[DFT-PBEsol] Sc₂GeSiO₇ (Cm): calculated density = 3.824 g/cm^3, mean nearest-neighbor separation = 1.753 Å, unit cell dimension b = 8.613 Å, unit-cell parameter c = 4.823 Å, conventional unit-cell parameter β = 102.4 deg, average nearest-neighbor distance at the 6-coordinate Sc site = 2.120 Å
[PET-OMAD-S (machine-learned potential)] GaInPSb (Pmm2), +2% biaxial strain in the (001) plane, other dimensions held: total energy per atom referenced to zero strain = 7.911 meV/atom, average in-plane stress (tensile positive) = 2.221 GPa